## HfZrSnS₆ (R3), two-dimensional (2D) nanosheet, 2 layers thick
HSE06+D3 results
mean distance to the closest neighbouring atom: 2.548 Å
vertical distance between the top and bottom atoms: 9.024 Å
average layer spacing d_avg: 6.128 Å